Simulation summary

TiSnSi2O8 [Pm] by r2SCAN (remark: doubtful: it includes the strain energy of another functional's geometry) => formation energy referenced to the Pmn21 phases of SnSiO4 and TiSiO4 7.547 meV per atom
MgZnSc4N4F4 [F-43m] by AM05 => calculated bandgap 1.87 eV
CoNiSi4 (cobalt nickel silicide) [R-3m], (11-20) slab, 7.6 Å film by PBE => surface formation energy 1.48 J m-2
PdNiGe2 [Pmn21], (100) surface, 5.3 Å film by PBEsol => WF 4.43 eV
TaVNb2O10 (tantalum vanadium niobium oxide) [Pm] by vdW-DF2 (remark: doubtful: it relaxed to a cell whose proportions differ from the given one's by over 8%) => enthalpy of formation -2.86 eV per atom
B1 barium monoxide by SevenNet-l3i5 (machine-learned potential) => enthalpy of formation -2.51 eV per atom; vs experiment: formation enthalpy = -553.5 kJ/mol, or -2.868 eV/atom
ZrTiN (zirconium titanium nitride) [Cmmm] by r2SCAN => density of states within about 0.4 eV of the Fermi energy 0.506 states/eV per atom
tetragonal BaTiO3 [P4mm], neutral Ti vacancy, under -2.4% of biaxial strain in the (001) plane, 30-atom cell by PBE => total spin moment ms of the cell 4 Bohr magnetons, highest spin moment of any atom 0.504 Bohr magnetons
alpha-quartz germanium oxide [P3_221], (0001) slab, 5.7 Å film by PBE+D3 => surface formation energy 1.71 J m-2
ordered ZnS0.5Se0.5 [Cm] by HSE06 => calculated largest Eg near the Fermi energy 2.939 eV, calculated ε(lowest unoccupied) − ε(highest occupied) 2.939 eV
Ru-Rh-Ga compound RuRhGa2 [Fm-3m] by PBE => density of states within about 0.2 eV of the Fermi energy 0.280 states/eV per atom, avg. Fermi velocity vF 7.804 10⁵ m/s
r-BN [R3m], sheet, 1 layer by r²SCAN+rVV10 => me* 0.94 m0